We ran r²SCAN + Boltzmann transport on rocksalt yttrium monosulfide (remark: this method missed its lab check) and found that its resistivity due to electron-phonon scattering at 295 K is 23.6 uOhm cm and its resistivity due to electron-phonon scattering at 373 K is 30.2 uOhm cm.
We ran RPBE + Boltzmann transport on orthorhombic MoCo2B4 (Immm) (remark: the same calculation in r2SCAN missed its lab check) and found that its a-axis phonon-limited resistivity at 295 K is 11.7 uOhm cm, its b-axis phonon-limited resistivity at 295 K is 9.95 uOhm cm, its electron-phonon resistivity at 295 K along [001] is 15.8 uOhm cm and its direction-averaged phonon-limited resistivity at 295 K is 12.0 uOhm cm.